Computed values

Ni2BeGe in Fm-3m by r2SCAN meta-GGA => discrepancy between the Ni d states below the Fermi level and those of Pd 0.29 eV